First-principles data

* SiPb (No. 225): r2SCAN meta-GGA (remark: without LO-TO splitting) highest Γ-point phonon frequency 175 cm⁻¹